Calculated properties

An atomic P adsorbate on the (0001)-oriented surface of hexagonal ruthenium (Ru) in P6_3/mmc (unreconstructed (01-19) vicinal with alternating A/B steps and terraces 10.5 Å wide on average, close-packed B-type step with triangular microfacet, P coverage one per 8.1 Å of step length, step-site P coordinated to 1 foot Ru, 2 terrace Ru and 2 edge Ru) was studied in PBEsol (remark: converged only to about 0.04 eV), where its change in work function (Φ − Φ_clean) equals 0.06 eV.
An atomic H adsorbate on the (111)-oriented surface of cubic rhodium (Rh) in Fm-3m (surface: vicinal (332) (unreconstructed), step: B (close-packed, triangular microfacet), terrace width: 12.3 Å, coverage: 1 H/8.0 Å of step, site: mid-terrace fcc hollow, coordination: 3 Rh_terrace) was studied in PBEsol (remark: converged only to about 0.04 eV), where its change in work function (Φ − Φ_clean) equals 0.01 eV.